* Zr$_6$WPt in #139, at 1.5 GPa: DFT-r2SCAN lattice constant a 4.697 Å, lattice constant c 14.86 Å, density 9.388 g/cm³, mean distance to the nearest neighbour 2.917 Å, shortest distance from Pt to its first shell of neighbours 2.869 Å, longest distance from Pt to its first shell of neighbours 2.869 Å